tetragonal HfZrMoZn in P4mm | vdW-DF3-opt2 | DOS within ~0.2 eV of E_F: 0.882 states/eV per atom | average band velocity magnitude at E_F: 3.719 10⁵ m/s
tetragonal Pd₄Se in P4̄2₁c, -1% (001) biaxial strain | r2SCAN | DOS within ~0.2 eV of E_F: 0.456 states/eV per atom | total energy per atom referenced to zero strain: 1.361 meV atom⁻¹ | mean in-plane stress (negative in compression): -1.332 GPa
orthorhombic TiHg in Pmma | HSE06 | DOS within ~0.2 eV of E_F: 0.374 states/eV per atom | degree of spin polarisation around E_F: 25.44 % | maximum spin magnetic moment on a single atom: 1.301 μB
monoclinic CuInAg in P2₁/m, in the CuInSn lattice | r2SCAN+SOC | DOS within ~0.2 eV of E_F: 0.352 states/eV per atom
monoclinic Fe₉Ge in C2/m | LDA | DOS within ~0.2 eV of E_F: 0.846 states/eV per atom | degree of spin polarisation around E_F: -5.84 % | maximum spin magnetic moment on a single atom: 2.390 μB
hexagonal TiWInC in P6̄m2 | BLYP | DOS within ~0.2 eV of E_F: 0.544 states/eV per atom
rhombohedral LaYSnSe in R3m | OFR2 | DOS within ~0.2 eV of E_F: 0.361 states/eV per atom | average band velocity magnitude at E_F: 3.894 10⁵ m/s
tetragonal WCo in P4/mmm | r2SCAN | DOS within ~0.2 eV of E_F: 0.508 states/eV per atom | average band velocity magnitude at E_F: 6.029 10⁵ m/s | direction-averaged ω_p: 6.600 eV | ħω_p,ab: 7.065 eV | ħω_p,c: 5.554 eV | directionally averaged resistivity–mean free path product: 7.797 10⁻¹⁶ Ω m²
monoclinic Mn₂VO₄ in C2/m, in the Zn₂VO₄ lattice | PBEsol | DOS within ~0.2 eV of E_F: 0.499 states/eV per atom | degree of spin polarisation around E_F: 74.40 % | maximum spin magnetic moment on a single atom: 3.704 μB
Sn2Ge3Si3 in Cmm2 | r2SCAN | DOS within ~0.2 eV of E_F: 0.011 states/eV per atom | Hill shear modulus: 48.13 GPa | Young's modulus E in the Hill approximation: 117.3 GPa | Poisson's ratio ν_H in the Hill approximation: 0.219 | empirically predicted hardness H_V: 7.267 GPa | polycrystalline P-wave velocity: 5.410 km/s
Dy2CN2O2 in P-3m1 | HSE06 | DOS within ~0.2 eV of E_F: 0.897 states/eV per atom | degree of spin polarisation around E_F: -100 % | maximum spin magnetic moment on a single atom: 4.916 μB
Ta2WTi in Fm-3m | HSE06 | DOS within ~0.2 eV of E_F: 1.140 states/eV per atom
Li3TbBi2 in P-3m1 | HSE06 | DOS within ~0.2 eV of E_F: 0.024 states/eV per atom | degree of spin polarisation around E_F: 94.05 % | maximum spin magnetic moment on a single atom: 6.072 μB
VPt5 in Cmmm, on the lattice of TiPt5 | LDA | DOS within ~0.2 eV of E_F: 1.219 states/eV per atom | degree of spin polarisation around E_F: 15.30 % | maximum spin magnetic moment on a single atom: 0.451 μB
tetragonal Fe₄Sn₃ in I4/mmm | HSE06 | DOS within ~0.2 eV of E_F: 0.391 states/eV per atom | degree of spin polarisation around E_F: -31.16 % | maximum spin magnetic moment on a single atom: 3.126 μB
CsCl-type RhZn | WC | DOS within ~0.2 eV of E_F: 0.779 states/eV per atom | average band velocity magnitude at E_F: 4.737 10⁵ m/s | direction-averaged ω_p: 7.080 eV | directionally averaged resistivity–mean free path product: 7.382 10⁻¹⁶ Ω m²
ScAgZnAl in F-43m, +2% biaxial strain in the (001) plane | r2SCAN+rVV10 (remark: doubtful: the average over energy may be far from the value at the Fermi level itself, and can even change the other way) | DOS within ~0.2 eV of E_F: 0.294 states/eV per atom
VWP2 in P-3m1 | HSEsol | DOS within ~0.2 eV of E_F: 0.338 states/eV per atom | average band velocity magnitude at E_F: 5.309 10⁵ m/s
cubic RhRuAl₂ in Fm3̄m | r2SCAN | DOS within ~0.2 eV of E_F: 0.255 states/eV per atom | average band velocity magnitude at E_F: 8.998 10⁵ m/s | Hill shear modulus: 133.6 GPa | Young's modulus E in the Hill approximation: 333.7 GPa | C11: 406.3 GPa | C12: 129.4 GPa
cubic MgTiAuAg in F4̄3m | PBEsol | DOS within ~0.2 eV of E_F: 0.586 states/eV per atom | average band velocity magnitude at E_F: 3.752 10⁵ m/s | Hill shear modulus: 42.75 GPa | Young's modulus E in the Hill approximation: 114.5 GPa | C11: 141.4 GPa | C12: 106.4 GPa
rhombohedral V₆Mo in R3̄, -3% (0001) biaxial strain | LDA | DOS within ~0.2 eV of E_F: 1.389 states/eV per atom
hexagonal niobium(II) sulfide in P6̄m2 | HSE12 | DOS within ~0.2 eV of E_F: 0.444 states/eV per atom | average band velocity magnitude at E_F: 8.207 10⁵ m/s
rhombohedral Zr₂Rh₃Si in R3̄m | N12 | DOS within ~0.2 eV of E_F: 0.654 states/eV per atom
tetragonal BaAgN₂ in P4/mmm, in the BaAgO₂ lattice | PBEsol | DOS within ~0.2 eV of E_F: 1.157 states/eV per atom | average band velocity magnitude at E_F: 3.198 10⁵ m/s | direction-averaged ω_p: 4.764 eV | ħω_p,ab: 5.232 eV | ħω_p,c: 3.651 eV | directionally averaged resistivity–mean free path product: 8.215 10⁻¹⁶ Ω m²